| crystal | space group | method | temperature derivative of thermal pressure in the a direction at 300 K [MPa/K] | temperature derivative of thermal pressure in the b direction at 300 K [MPa/K] | temperature derivative of thermal pressure in the c direction at 300 K [MPa/K] |
|---|---|---|---|---|---|
| Hf2ON2 | I4/mmm, #139 | r²SCAN | 0.61 | 0.61 | -0.07 |
| IrAl3 | P6_3/mmc, #194 | r²SCAN | 4.5 | 4.5 | 3.5 |
| BiInO3 | Pnma, #62 | r²SCAN | 2.5 | 3.6 | 3.8 |
| Ti2Si | I4/mcm, #140 | r²SCAN | 3.0 | 3.0 | 4.1 |